{"compound": "La3CoSi2", "space_group": "Pnma, #62", "method": "r2SCAN", "5d-projected local density of states at the Fermi level per eV per lanthanum atom": 0.36, "4f-projected local density of states at the Fermi level per eV per lanthanum atom": 0.041, "3d-projected local density of states at the Fermi level per eV per cobalt atom": 0.47, "3p-projected local density of states at the Fermi level per eV per silicon atom": 0.16}
{"compound": "CoZn", "space_group": "Pmma, #51", "method": "r2SCAN", "3d-projected local density of states at the Fermi level per eV per cobalt atom": 1.12, "3d-projected local density of states at the Fermi level per eV per zinc atom": 0.013}
{"compound": "Y4Co3Ga16", "space_group": "P4/mmm", "method": "r2SCAN", "4d-projected local density of states at the Fermi level per eV per yttrium atom": 0.18, "3d-projected local density of states at the Fermi level per eV per cobalt atom": 0.31, "4s-projected local density of states at the Fermi level per eV per gallium atom": 0.019, "4p-projected local density of states at the Fermi level per eV per gallium atom": 0.11}
{"compound": "La2Rh3PdSn4", "space_group": "P-4m2, #115", "method": "r2SCAN", "5d-projected local density of states at the Fermi level per eV per lanthanum atom": 0.80, "4f-projected local density of states at the Fermi level per eV per lanthanum atom": 0.090, "4d-projected local density of states at the Fermi level per eV per rhodium atom": 0.67, "4d-projected local density of states at the Fermi level per eV per palladium atom": 0.35, "5s-projected local density of states at the Fermi level per eV per tin atom": 0.047, "5p-projected local density of states at the Fermi level per eV per tin atom": 0.48}
{"compound": "Zr5Fe4Zn", "space_group": "P4/mmm, #123", "method": "r2SCAN", "4d-projected local density of states at the Fermi level per eV per zirconium atom": 0.54, "3d-projected local density of states at the Fermi level per eV per iron atom": 0.46, "3d-projected local density of states at the Fermi level per eV per zinc atom": 0.020}
{"compound": "Ru2IrO6", "space_group": "P321, #150", "method": "r2SCAN", "4d-projected local density of states at the Fermi level per eV per ruthenium atom": 0.72, "5d-projected local density of states at the Fermi level per eV per iridium atom": 0.62, "2p-projected local density of states at the Fermi level per eV per oxygen atom": 0.19}
{"compound": "RbNaHg4", "space_group": "P6/mmm, #191", "method": "r2SCAN", "5d-projected local density of states at the Fermi level per eV per mercury atom": 0.005}
{"compound": "Mn12N5", "space_group": "P-31m, #162", "method": "r2SCAN", "3d-projected local density of states at the Fermi level per eV per manganese atom": 0.49, "2p-projected local density of states at the Fermi level per eV per nitrogen atom": 0.090}